1. ZrPdSn (P6_3/mmc), neutral palladium-site vacancy, 36-atom cell, chemical potentials of the pure elements: PET-MAD-S 1.6 (machine-learned potential) formation energy 1.63 eV
2. AuAg2GeSe4 (I-4), neutral interstitial helium atom, 32-atom cell, chemical potentials of the pure elements: SG4 (remark: doubtful: it includes the strain energy of another functional's geometry) formation energy 0.65 eV
3. CrIr2Zn (P4/mmm), neutral chromium-site vacancy, 32-atom cell, chemical potentials of the pure elements: r²SCAN formation energy 2.68 eV
4. Ba2LaTaO6 (R-3), neutral antisite lanthanum on the barium sublattice, 30-atom cell, chemical potentials of the pure elements: r²SCAN formation energy 0.86 eV
5. Hf3Ta2S2Se8 (Cm), neutral tantalum-site vacancy (next to 1 S and 5 Se), 30-atom cell, chemical potentials of the pure elements: rVV10 (remark: doubtful: it relaxed to a cell whose proportions differ from the given one's by over 8%) formation energy 2.84 eV
6. Pb4Se3Te (C2/m), neutral selenium-site vacancy (site 2 of 3), 32-atom cell, chemical potentials of the pure elements: r²SCAN formation energy 2.56 eV
7. Pt2Au2Cu3 (P-1), neutral antisite copper on the gold sublattice, 28-atom cell, chemical potentials of the pure elements: PET-OMAD-S (machine-learned potential) formation energy -0.20 eV
8. Ir2Pt6GeSi7 (Pm), neutral platinum-site vacancy (site 3 of 6), 32-atom cell, chemical potentials of the pure elements: r2SCAN+D3(BJ)-ATM (remark: doubtful: it includes the strain energy of another functional's geometry) formation energy 1.81 eV
9. Rh5NiS8 (I-4m2), neutral Ni-on-S antisite (next to 1 Ni and 3 Rh), 28-atom cell, from the pure elements: GGA-PBEsol (remark: doubtful: the cell isn't fully relaxed) formation energy 3.18 eV
10. BeCdSe2 (P-4m2), neutral beryllium self-interstitial, 32-atom cell, chemical potentials of the pure elements: HSE (remark: doubtful: it includes the strain energy of another functional's geometry) formation energy 2.75 eV
11. Nb14WFe (P4/mmm), neutral Fe-on-Nb antisite (site 2 of 5), 32-atom cell, from the pure elements: r2SCAN-L (remark: doubtful: it includes the strain energy of another functional's geometry) formation energy 0.04 eV
12. YPd2Al3 (P6/mmm), neutral Pd-on-Al antisite, 54-atom cell, from the pure elements: HSE (remark: doubtful: it includes the strain energy of another functional's geometry) formation energy 0.01 eV